Calculated properties

NaCl(100) grown on BaSrTi2O6(110) [perovskite (100)] / r2SCAN+rVV10 / work of separation: 1.11 J/m² / shortest distance across: 2.51 Å / interface dipole: 0.0572 eV
ZnGeN2(100) grown on ZnO(10-10) / r2SCAN+rVV10 / work of separation: 3.11 J/m² / shortest distance across: 1.85 Å / interface dipole: 0.496 eV
P63mc ZnO(10-10) on Fm-3m HfO2(111) / r2SCAN+rVV10 / work of separation: 1.39 J/m² / shortest distance across: 1.93 Å / interface dipole: -0.302 eV
SnSe2(0001) grown on PbTi3O7(001) / r2SCAN+rVV10 / work of separation: 0.432 J/m² / shortest distance across: 2.88 Å / interface dipole: -0.777 eV
MgCu2(111) grown on CaSe(100) / r2SCAN+rVV10 (remark: this method failed a lab check: work of separation) / work of separation: 1.06 J/m²
Fm-3m Pt(111) on F-43m ZnTe(110), fit 2 / r2SCAN+rVV10 (remark: this method failed a lab check: work of separation) / work of separation: 1.84 J/m²
SiO2(100) (P41212) grown on triclinic HfZrO4(101) [baddeleyite (-101)] / r2SCAN+rVV10 / work of separation: 3.23 J/m² / shortest distance across: 1.63 Å / interface dipole: 5.30 eV
I4/mmm Ba2ZrS4(001) on R-3 ZnTiO3(10-14) / r2SCAN+rVV10 / work of separation: 0.817 J/m² / shortest distance across: 2.34 Å / interface dipole: -1.29 eV